(0001) trigonal WCuAl surface (P3112, No. 151), 6.4 Å thin film by DFT (r2SCAN) → electron work function 4.6 eV
NiSi2, (311)-cut slab, ca. 15 Å thick by BEEF-vdW → electron work function 5.1 eV
ordered Hf0.75Ti0.25SSe, point defect Nb_{Hf} (site 2 of 3) in a sheet, 1 out of 9 by r2SCAN+D3(BJ) → electron work function 5.4 eV
(11-20) rhombohedral BaCu2Al surface (R-3m, No. 166), 12.8 Å thin film by HSE12 → electron work function 2.9 eV
(100) tetragonal PdNiP surface (P4/nmm, No. 129), 10.7 Å thin film by DFT (r2SCAN) → electron work function 5.2 eV
(10-10) trigonal ZrNbAlC surface (P-3m1, No. 164), 8.3 Å thin film by DFT (PBEsol) → electron work function 3.9 eV
Ca2ScO3, (001)-cut slab, film thickness ~10 Å, {110}-oriented with respect to the parent cubic axes by DFT (PBEsol) → electron work function 3.3 eV
(11-20) hexagonal Ta2CN surface (P-6m2, No. 187), 5.9 Å thin film by hybrid DFT (HSE06) → electron work function 4.5 eV
Co2NiSi3, (11-20)-cut slab, t_film ≈ 8 Å, surface ∥ parent {110}_cubic, outermost Co → Ir by HSE03+SOC → electron work function 4.8 eV
(110) tetragonal Ta5Mo3 surface (P4/mmm, No. 123), 6.8 Å thin film by hybrid DFT (HSE06) → electron work function 4.8 eV
(110) monoclinic Pd8ZnIn2 surface (C2/m, No. 12), 3.9 Å thin film by DFT (PBEsol) → electron work function 4.7 eV
TiZrTaSe6, point defect Sn_{Ti} in a sheet, 1 out of 4 by DFT (r2SCAN) → electron work function 5.1 eV
(101) tetragonal CuInSn surface (P42/mmc, No. 131), 7.3 Å thin film by DFT (PBEsol) → electron work function 4.2 eV
ordered CaGa1.5Al0.5, (010)-cut slab, roughly 9 angstroms thick, using the ordered phase's crystallographic axes, outermost aluminum atoms replaced by germanium by hybrid DFT (HSE06) → electron work function 3.7 eV
NbRh (Pmma), (001) surface, 4.8 Å film by DFT (PBEsol) → electron work function 4.4 eV
(001) cubic Au12Ge surface (Im-3, No. 204), 7.7 Å thin film by DFT (PBEsol) → electron work function 5.0 eV
(010) monoclinic ZrTi5C6 surface (C2/m, No. 12), 13.9 Å thin film by DFT (PBEsol) → electron work function 4.1 eV
ZrIn2, (001)-cut slab, ca. 14 Å thick by DFT (PBEsol) → electron work function 3.9 eV
Zr3Ag5, (110) film, about 7 Å thick by DFT (PBEsol) → electron work function 4.2 eV
(11-20) rhombohedral Sc4Ru2PdGa surface (R-3m, No. 166), 9.1 Å thin film by WC → electron work function 3.3 eV
(10-11) trigonal SrOs2O6 surface (P-31m, No. 162), 13.6 Å thin film by vdW-DF3-opt2 → electron work function 4.5 eV
NbO2 (P-1), (010) surface, 8.6 Å film by optB88-vdW → electron work function 4.8 eV
(0001) hexagonal Ga3Bi surface (P63/mmc, No. 194), 6.9 Å thin film by DFT (PBEsol) → electron work function 4.2 eV
BaNiGe, (001)-cut slab, roughly 8 angstroms thick, using the ordered phase's crystallographic axes, outermost germanium atoms replaced by silicon by WC → electron work function 3.6 eV